Calculated properties

| compound | space group | case | functional | calculated VBM–CBM gap [eV] |
|---|---|---|---|---|
| tetragonal LiCa2LaTi4O12 | I4/mmm, #139 | - | HSE06 | 3.44 |
| tetragonal CuSbF2Cl2 | P4mm, #99 | - | LDA | 0.00 |
| GaAlN2 | P3m1 | +2% biaxial strain in the (11-20) plane | GW (G₀W₀@PBE) | 3.86 |
| InGaSe2 | R3m | - | GW (G₀W₀@PBE) | 1.11 |